HSE06 gives HfVPtS6 (Cm) a largest on-site spin moment of 1.148 μB. LDA gives Cu2CoI4 (Fmm2) (+0.75% biaxial strain parallel to (001)) a largest on-site spin moment of 2.125 μB.